| Crystal | Space group | Theory | Remark | Formation enthalpy [eV atom⁻¹] |
|---|---|---|---|---|
| CdHfSi2O7 | C2 | DFT-HSE06 | doubtful: it includes the strain energy of another functional's geometry | -2.9 |